Calculated properties

excess fluorine atom in a-Mo2C, one cell, ground-state site, nearby Mo at 2.15, 2.16 and 2.37 Å by r²SCAN (remark: a most stable site has a host atom moved to another place, and a lower one may have been missed; a learned potential made the glass) -> Bader charge of F -0.79 e, rough partial volume of F 7.9 Å³, largest displacement of a host atom (one of C) 1.74 Å
cuprite (Cu2O), H interstitial adjacent to a H interstitial, charge 0, atom: Cu with 1 H at 1.56 Å, 1 O at 1.86 Å and 1 Cu at 2.44 Å, 1.6 Å from the defect by HSE06 ΔSCF on r²SCAN geometries (remark: such values missed their lab check, which had only other elements) -> core-level Cu 2p binding-energy shift (relative to the perfect crystal) 0.56 eV
the aqueous cleavage of the Si-O bond of Si(OH)3-OH by H2PO4⁻, 3 further explicit waters, etchant at 1 mol/L, an alternative to the lowest path found, associative path by ωB97M-V/C-PCM//B3LYP-D4 (remark: this method missed its lab check) -> Gibbs energy barrier at 25 °C (largest rise from the reactants or any minimum reached first) 55.4 kJ/mol
the gas-phase reaction BH2(OH) → BH2 + OH by a collision-limit estimate on CCSD(T)//PBE0-D3(BJ) (remark: not checked against measurements) -> log10 of an upper bound on the high-pressure rate constant in s⁻¹ (200 °C) -51.6, log10 of an upper bound on the high-pressure rate constant in s⁻¹ (300 °C) -39.5, log10 of an upper bound on the high-pressure rate constant in s⁻¹ (400 °C) -30.9
amorphous MoO3 surface bearing 4.1 OH groups per square nanometer, a model of the native oxide on Mo metal, reaction O-H* + Hf(MeCp)2Me(OMe) → O-Hf(MeCp)2(OMe)* + CH4 (Hf(MeCp)2Me(OMe) = methoxo(methyl)bis(methylcyclopentadienyl)hafnium), 1.46 nm² slab cell, gas phase at 10 Pa by transition-state theory on optB88-vdW//r²SCAN+rVV10 (remark: r2SCAN+rVV10 missed its lab check on sticking probabilities; a lower, reacted state exists; an electron probably moves on adsorption; an upper limit; from a constrained structure, not a true saddle; one patch of a glass that a learned potential made; with estimated vibrations) -> log10 of the rate constant of the reaction from the adsorbed state in s⁻¹ (250 °C) 3.7
amorphous indium gallium oxide with an atomic In:Ga ratio of 3:1, O atom (neighbours In at 2.13 Å (which has 7 O), In at 2.14 Å (5 O), In at 2.16 Å (6 O), In at 2.32 Å (6 O)), pristine, quenched model 1, 1 eV broadening, energies calibrated against the measured ZnO peak by r²SCAN with half a core hole (remark: not checked against measurements; a learned potential made the glass) -> peak cross-section of the O K-edge absorption (1st of 2 peaks) 1.05 Mb, peak cross-section of the O K-edge absorption (2nd of 2 peaks) 1.22 Mb
hydrogen loss from adsorbed CH2NH2 (CH2NH2* → CHNH2* + H*) on the Mo/Si-terminated (110) slab of tetragonal MoSi2 by r²SCAN+rVV10//rev-vdW-DF2 (remark: not checked against measurements) -> reaction energy (each species adsorbed separately) 0.13 eV
gas-phase reaction GaMe2(NH2) → GaMe(NH2) + Me by PBE0-D3(BJ) -> Ga-C distance to the leaving ligand in the reactant 1.954 Å, total Wiberg-Mayer bond order to the leaving ligand 0.88, relaxed force constant of the bond that breaks 236 N/m, Bader charge on the leaving ligand in the reactant -0.42 e, electronic dissociation energy to unrelaxed fragments 363 kJ/mol